We ran BEEF-vdW on Cd on the Pd site (Cd_Pd) (site 1 of 2) in CuPd2Mg [No. 139] (1 in 16) (remark: doubtful: it includes the strain energy of another functional's geometry) and found that its energy of substitution is 0.90 eV.

When the (100) facet of PdLa3 [No. 62] (7.2 Å film) is calculated with r2SCAN+SOC, the workfunction is 2.85 eV.